First-principles data

The reaction [C6H5N]H* + SiH3(NiPr2) → [C6H5N]SiH3* + HNiPr2 (SiH3(NiPr2) = (diisopropylamino)silane) at a full inhibitor layer of aniline (bound by aniline → C6H6N* + ½ H2; 2.7 per nm²) on bare W(110) (1.48 nm² cell, gas at 10 Pa) was studied in transition-state theory on rev-vdW-DF2//r2SCAN+rVV10 (remark: not checked against measurements; an unconfirmed saddle; other bonds change too; the true top may be higher; with estimated vibrations), where its log10 of the net turnover frequency in s⁻¹ at 150 °C, neglecting competing reactions equals 4.3, its log10 of the net turnover frequency in s⁻¹ at 250 °C, neglecting competing reactions equals 4.3 and its log10 of the net turnover frequency in s⁻¹ at 350 °C, neglecting competing reactions equals 4.3.